Simulation summary

Compound	Space group	Case	Method	Remark	Result
CdZn2In2O6	R3m	under an applied pressure of 5 GPa	DFT-r2SCAN	-	volume 13.0 Å³ per atom
ordered RuAl0.75In2.25	P1	(001) biaxial strain, ε∥ = +2.4%, ε⊥ = 0	DFT-HSE06	-	calculated smallest direct gap 0.946 eV
TaMoPt6	P-6m2	-	SevenNet-0 (machine-learned potential)	without LO-TO splitting	highest zone-center phonon 138 cm⁻¹
Na3HF2	Immm	-0.8% strain applied along the [001] axis	GW (G₀W₀@r²SCAN)	-	calculated band gap 8.50 eV
SrZrCu2	P4/mmm	-	PET-OMat-S (machine-learned potential)	-	lowest optical phonon at the zone centre (negative if imaginary) 63.74 cm⁻¹
HfRuAl2	F-43m	-	DFT-r2SCAN	doubtful: the gap is so narrow that the bands may be inverted	electron effective mass 0.29 electron masses
LaPdZnGe2	I-4m2	biaxially strained by +2% in the (110) plane	DFT-PBEsol	without LO-TO splitting	highest zone-center phonon 223 cm⁻¹
Cs2Rb2TlBr5	C2	-	HSE12s	-	bulk modulus 12 GPa
CaMgScIn	F-43m	-	MS2	-	volume 25.2 Å³ per atom
MnSi2	I4/mcm	-	OFR2	-	calculated band gap 0.00 eV
ordered Sr0.5Ca0.5InSn4	C2/m	-	DFT-PBEsol	-	mean distance from Sr to its 14 nearest neighbours 3.573 Å; mean distance from Ca to its 14 nearest neighbours 3.560 Å
RuN2	Pnnm	-	DFT-HSE06	without LO-TO splitting	highest zone-center phonon 1069 cm⁻¹